First-principles data

1. TaV3Ga2C2 (space group P3m1): r2SCAN meta-GGA interband ε_2 at 3 eV 18, interband ε_2 at 5 eV 14
2. ScMg2ZrAg2Au2 (space group P-4m2): r2SCAN meta-GGA interband ε_2 at 0.5 eV 75, interband ε_2 at 0.75 eV 46, interband ε_2 at 1 eV 27, interband ε_2 at 1.25 eV 19, interband ε_2 at 1.5 eV 13, interband ε_2 at 2 eV 12
3. CsTlSb (space group P-1): r2SCAN+rVV10 interband ε_2 at 3 eV 14, interband ε_2 at 5 eV 4.6
4. SrAu4Sn12 (space group Im-3): r2SCAN meta-GGA interband ε_2 at 0.5 eV 66, interband ε_2 at 0.75 eV 57, interband ε_2 at 1 eV 46, interband ε_2 at 1.25 eV 53, interband ε_2 at 1.5 eV 52, interband ε_2 at 2 eV 32
5. MnFe2B4 (space group Immm): r2SCAN meta-GGA interband ε_2 at 0.5 eV 53, interband ε_2 at 0.75 eV 41, interband ε_2 at 1 eV 31, interband ε_2 at 1.25 eV 25, interband ε_2 at 1.5 eV 26, interband ε_2 at 2 eV 24
6. Nb5VIr2 (space group P-4m2): r2SCAN meta-GGA interband ε_2 at 0.5 eV 80, interband ε_2 at 0.75 eV 80, interband ε_2 at 1 eV 63, interband ε_2 at 1.25 eV 45, interband ε_2 at 1.5 eV 46, interband ε_2 at 2 eV 39
7. Ba3Pd2Zn4 (space group C2/m): r2SCAN meta-GGA interband ε_2 at 3 eV 7.6, interband ε_2 at 5 eV 3.3
8. SmCoSi2 (space group Cmcm): r2SCAN meta-GGA interband ε_2 at 0.5 eV 42, interband ε_2 at 0.75 eV 33, interband ε_2 at 1 eV 22, interband ε_2 at 1.25 eV 17, interband ε_2 at 1.5 eV 14, interband ε_2 at 2 eV 11
9. Ti3Ga4 (space group I4/mmm): r2SCAN meta-GGA interband ε_2 at 0.5 eV 46, interband ε_2 at 0.75 eV 25, interband ε_2 at 1 eV 24, interband ε_2 at 1.25 eV 23, interband ε_2 at 1.5 eV 20, interband ε_2 at 2 eV 17
10. Hf4GaSb (space group P4/mcc): r2SCAN meta-GGA interband ε_2 at 0.5 eV 46, interband ε_2 at 0.75 eV 34, interband ε_2 at 1 eV 28, interband ε_2 at 1.25 eV 19, interband ε_2 at 1.5 eV 18, interband ε_2 at 2 eV 17
11. Ag4InAl2 (space group P3m1): r2SCAN meta-GGA interband ε_2 at 0.5 eV 149, interband ε_2 at 0.75 eV 67, interband ε_2 at 1 eV 51, interband ε_2 at 1.25 eV 36, interband ε_2 at 1.5 eV 28, interband ε_2 at 2 eV 25
12. Sc4Ru2Zn (space group R-3m): r2SCAN meta-GGA interband ε_2 at 0.5 eV 41, interband ε_2 at 0.75 eV 24, interband ε_2 at 1 eV 30, interband ε_2 at 1.25 eV 32, interband ε_2 at 1.5 eV 27, interband ε_2 at 2 eV 22
13. Chevrel phase TbMo6Se8: r2SCAN meta-GGA interband ε_2 at 0.5 eV 8.4, interband ε_2 at 0.75 eV 3.9, interband ε_2 at 1 eV 2.4, interband ε_2 at 1.25 eV 3.3, interband ε_2 at 1.5 eV 5.0, interband ε_2 at 2 eV 12
14. TaMnCoIr (space group Pmmm): r2SCAN meta-GGA interband ε_2 at 3 eV 25, interband ε_2 at 5 eV 14
15. ErNi2B2 (space group C2/c): r2SCAN meta-GGA interband ε_2 at 0.5 eV 57, interband ε_2 at 0.75 eV 43, interband ε_2 at 1 eV 32, interband ε_2 at 1.25 eV 21, interband ε_2 at 1.5 eV 22, interband ε_2 at 2 eV 15
16. TiTa3Nb4 (space group P4/mmm): r2SCAN meta-GGA interband ε_2 at 3 eV 18, interband ε_2 at 5 eV 20
17. SrCu2 (space group P6/mmm): r2SCAN meta-GGA interband ε_2 at 0.5 eV 34, interband ε_2 at 0.75 eV 28, interband ε_2 at 1 eV 10, interband ε_2 at 1.25 eV 15, interband ε_2 at 1.5 eV 15, interband ε_2 at 2 eV 9.9
18. YMgAu2Al2 (space group P-3m1): r2SCAN meta-GGA interband ε_2 at 0.5 eV 46, interband ε_2 at 0.75 eV 38, interband ε_2 at 1 eV 31, interband ε_2 at 1.25 eV 20, interband ε_2 at 1.5 eV 16, interband ε_2 at 2 eV 8.9
19. MgPd2Al (space group P4/mmm): r2SCAN meta-GGA interband ε_2 at 3 eV 6.3, interband ε_2 at 5 eV 5.2
20. RuCuP (space group Pmn21): r2SCAN meta-GGA interband ε_2 at 0.5 eV 51, interband ε_2 at 0.75 eV 53, interband ε_2 at 1 eV 38, interband ε_2 at 1.25 eV 22, interband ε_2 at 1.5 eV 19, interband ε_2 at 2 eV 19
21. Ca2PdIn6 (space group P-3m1): r2SCAN meta-GGA interband ε_2 at 0.5 eV 97, interband ε_2 at 0.75 eV 69, interband ε_2 at 1 eV 54, interband ε_2 at 1.25 eV 36, interband ε_2 at 1.5 eV 23, interband ε_2 at 2 eV 13
22. Pd6AgAu5 (space group Cmmm): r2SCAN meta-GGA interband ε_2 at 3 eV 9.4, interband ε_2 at 5 eV 4.6
23. TaZn2Al (space group P4/mmm): r2SCAN meta-GGA interband ε_2 at 0.5 eV 15, interband ε_2 at 0.75 eV 13, interband ε_2 at 1 eV 9.0, interband ε_2 at 1.25 eV 8.7, interband ε_2 at 1.5 eV 11, interband ε_2 at 2 eV 17
24. YSbS (space group I4/mmm): r2SCAN meta-GGA interband ε_2 at 0.5 eV 1.6, interband ε_2 at 0.75 eV 1.4, interband ε_2 at 1 eV 2.3, interband ε_2 at 1.25 eV 11, interband ε_2 at 1.5 eV 9.0, interband ε_2 at 2 eV 5.2